Calculated properties

r²SCAN predicts that Sr2Rh9B6 [No. 191] has a bulk elastic modulus of 195 GPa.
r²SCAN gives Ta2NbWB4 [Amm2] an imaginary dielectric function ε2 (interband only) at 3 eV of 14 and an imaginary dielectric function ε2 (interband only) at 5 eV of 13.
r²SCAN predicts that BaSrCaZn [No. 99] has a ⟨V_Bader⟩(Ba) of 52.8 Å3, a ⟨V_Bader⟩(Sr) of 32.1 Å3, a ⟨V_Bader⟩(Ca) of 30.0 Å3 and a ⟨V_Bader⟩(Zn) of 47.3 Å3.
r²SCAN predicts that Sr3Al3NbSi2O14 [No. 150] has a principal component of the electric field gradient at the strontium site of 3.71 ×10²¹ V/m², an EFG asymmetry parameter η at the Sr site of 0.07, a magnitude of CQ(Sr) of 27.4 MHz, a position of the highest-frequency peak in the strontium NQR spectrum of 4.56 MHz, a principal component of the electric field gradient at the aluminum site of -2.21 ×10²¹ V/m² and an EFG asymmetry parameter η at the Al site of 0.05.
r²SCAN gives Ti2MnNiPd2Al2 [No. 115] a net spin moment of 0.0 Bohr magnetons per atom.
r²SCAN gives TmNiC2 [Amm2] a CIELAB lightness L* of 70, a colour parameter a* of 1, a color parameter b* of 10 and a colour coordinate C* (CIELAB) of 10.
r²SCAN predicts that Mo2NiRh [No. 59] has an imaginary dielectric function ε2 (interband only) at 3 eV of 32 and an imaginary dielectric function ε2 (interband only) at 5 eV of 11.
r²SCAN+rVV10 shifted to the HSE06 gap gives MnTa2S6 [C2/m] a static index of refraction (electronic only) of 4.07, a high-frequency dielectric constant ε∞ of 16.6, an index of refraction n for 589 nm light of 3.33, a static electronic birefringence of 1.973, a birefringence (λ = 589 nm) of 0.544 and a direct absorption onset at α = 1 μm⁻¹ of 0.62 eV.